DFT results

Q: What does HSE06-D3(BJ)//r2SCAN+rVV10 give for trimethylgallium adsorbed on a full inhibitor layer of butanethiol (bound by BuSH + OH* → C4H9S* + H2O; 3.3 per nm²) on a-HfO2 (6.7 OH/nm²) (1.19 nm² cell) (remark: not checked against measurements; one patch of a glass that a learned potential made)?
A: The ΔE_ads for the molecularly adsorbed state (negative = stable) is -1.04 eV.